First-principles data

Q: What does r2SCAN+rVV10 give for the band of the antisymmetric C-H stretch of CH3 bonded to N (4 modes per cell) at the reacting site after the step SiMe3(NMe2) → SiMe3* + NMe2* on bare GaN(10-10) (1.0 nm² cell) (remark: the product may have lower forms)?
A: The lowest harmonic frequency in the band is 2965 cm^-1 and the ω_harm (highest mode of the band) is 2989 cm^-1.

Q: What does r2SCAN+rVV10 give for the band of the bend of OH bonded to Si (mixed with the Si-O stretch of OH bonded to Si; motion of the slab's own bonds; the lower in wavenumber of 2 such; 3 modes per cell) at the reacting site after the step B-O-H* + HfCl4 → B-O-HfCl3* + HCl (earlier: BCl3 binds at O-H and loses Cl as HCl, then H2O replaces the grafted group's Cl with OH, releasing HCl (twice)) on α-cristobalite SiO2(101) slab bearing 4.9 single silanols (≡Si-OH) per square nanometer of surface (computational cell 1.6 nm² in area) (remark: such values missed their lab check in r2SCAN+rVV10; the product may have lower forms)?
A: The lowest harmonic frequency in the band is 860 cm^-1, the ω_harm (highest mode of the band) is 895 cm^-1, the ω_harm for an E-field along the surface normal is 892 cm^-1 and the harmonic frequency ω as probed by a surface-parallel IR field is 876 cm^-1.

Q: What does r2SCAN+rVV10 give for the band of the Hf-O stretch of OH bonded to Hf (mixed with the bend of OH bonded to Hf; 2 modes per cell) at the reacting site before the step O-H* + HfCl4 → O-HfCl3* + HCl on amorphous HfO2 with 6.7 OH per nm² (1.2 nm² cell) (remark: such values missed their lab check in r2SCAN+rVV10; one small patch, and a learned potential made the glass)?
A: The lowest harmonic frequency in the band is 543 cm^-1 and the ω_harm (highest mode of the band) is 575 cm^-1.

Task: estimate the r2SCAN+rVV10 result for the band of the wag of NH2 bonded to Hf (mixed with the torsion of NH2 bonded to Hf; 3 modes per cell) at the reacting site after the step N-HfCl(NH2)2* + NH3 → N-Hf(NH2)3* + HCl (earlier: HfCl4 binds at N-H and loses Cl as HCl, then NH3 replaces the grafted group's Cl with NH2, releasing HCl (twice)) on β-Si3N4(0001) with 6.0 NH2/nm² and 6.0 NH/nm² (computational cell 1.5 nm² in area) (remark: such values missed their lab check in r2SCAN+rVV10; the product may have lower forms; less sure, as it couples to atoms that were held).
Answer: lowest harmonic frequency in the band 423 cm^-1 and ω_harm (highest mode of the band) 482 cm^-1

Task: estimate the r2SCAN+rVV10 result for the band of the rock of CH3 bonded to Si (the highest in wavenumber of 3 such; 3 modes per cell) at the reacting site after the step O-H* + SiMe3(NMe2) → O-SiMe3* + HNMe2 on amorphous InGaZnO4 with 6.9 OH per nm² (1.2 nm² cell) (remark: such values missed their lab check in r2SCAN+rVV10; one small patch, and a learned potential made the glass; the product may have lower forms).
Answer: lowest harmonic frequency in the band 842 cm^-1, ω_harm (highest mode of the band) 855 cm^-1, ω_harm for an E-field along the surface normal 852 cm^-1 and harmonic frequency ω as probed by a surface-parallel IR field 847 cm^-1

Q: What does r2SCAN+rVV10 give for the band of the bend of SiH bonded to Ge and two Si (2 modes per cell) beside the reacting site before the step AsH3(g) → AsH2* + H* (at two bonded surface atoms (bare Ge and bare Ge)) on otherwise H-covered Si(110) (1.3 nm² cell)?
A: The lowest harmonic frequency in the band is 609 cm^-1 and the ω_harm (highest mode of the band) is 642 cm^-1.

Task: estimate the r2SCAN+rVV10 result for the band of the bend of CH bonded to two C and Ru (the 4th highest in wavenumber of 5 such; 2 modes per cell) at the reacting site after the step O-H* + Ru(EtCp)2 → O-Ru(EtCp)* + EtCpH on α-Al2O3(0001) (hydroxylated, bridging OH: 15.3 nm⁻²) (computational cell 1.4 nm² in area) (remark: such values missed their lab check in r2SCAN+rVV10; the product may have lower forms).
Answer: lowest harmonic frequency in the band 871 cm^-1, ω_harm (highest mode of the band) 902 cm^-1, ω_harm for an E-field along the surface normal 889 cm^-1 and harmonic frequency ω as probed by a surface-parallel IR field 897 cm^-1

Task: estimate the r2SCAN+rVV10 result for the band of the antisymmetric Ru-N stretch of N bonded to C and three Ru (2 modes per cell) at the reacting site after the step NMe2* → NMe* + CH3* (earlier: NMe2 is adsorbed alone) on bare Ru(0001) (1.0 nm² cell) (remark: such values missed their lab check in r2SCAN+rVV10; the product may have lower forms).
Answer: lowest harmonic frequency in the band 476 cm^-1 and ω_harm (highest mode of the band) 485 cm^-1

Q: What does r2SCAN+rVV10 give for the band of the antisymmetric deformation of CH3 bonded to C (2 modes per cell) at the reacting site after the step Pt(MeCp)Me3 → Pt(MeCp)Me2* + Me* on bare Mo(110) (1.1 nm² cell) (remark: such values missed their lab check in r2SCAN+rVV10; other bonds also changed, which the equation doesn't show; the product may have lower forms)?
A: The lowest harmonic frequency in the band is 1456 cm^-1 and the ω_harm (highest mode of the band) is 1467 cm^-1.